Computed values

rock-salt ScSb(001) slab, 14.7 Å film / PET-OMat-S (machine-learned potential) / surface energy: 0.51 J/m²
PtCu5(100) slab (C2/m), 20.9 Å film / AM05 (remark: doubtful: it includes the strain energy of another functional's geometry) / surface energy: 2.03 J/m²
rutile VO2(100) slab, 6.8 Å film / PET-OMat-S (machine-learned potential) / surface energy: 1.04 J/m²
SiGeO4(100) slab (P21), 13.0 Å film / DFT (r2SCAN) / surface energy: 1.53 J/m²
NiSi2 (Fm-3m), (111) surface, 15.6 Å film / DFT (LDA) (remark: doubtful: it includes the strain energy of another functional's geometry) / surface energy: 1.34 J/m²
LiGaO2(001) slab (I41/amd), 6.4 Å film / DFT (PBEsol) / surface energy: 1.16 J/m²
TiGeSi(100) slab (Fdd2), 7.3 Å film / DFT (PBE) (remark: doubtful: it includes the strain energy of another functional's geometry) / surface energy: 1.77 J/m²
InScN2(11-20) slab (P3m1), 3.5 Å film / PET-OMAD-S (machine-learned potential) / surface energy: 1.38 J/m²
ThCr2Si2-type BaRh2As2(101) slab (I4/mmm), 7.7 Å film / rev-vdW-DF2 / surface energy: 0.91 J/m²
TiMo(110) slab (C2/m), 3.9 Å film / PET-OMat-S (machine-learned potential) / surface energy: 2.15 J/m²
SiO2(100) slab (I41/amd), 7.1 Å film / DFT (PBE) / surface energy: 1.08 J/m²; vs experiment: SiO2 (phase not stated): mean surface energy 0.2577 J/m² (powder, filler surface in air, sum of dispersion and polar components, gravimetric wetting measurement)
CdO (F-43m), (110) surface, 5.5 Å film / DFT (PBEsol) (remark: doubtful: it includes the strain energy of another functional's geometry) / surface energy: 0.98 J/m²; vs experiment: CdO (Fm-3m): mean surface energy 0.5 J/m² (rough surface enthalpy from heat of dissolution of powder, heat of solution calorimetry)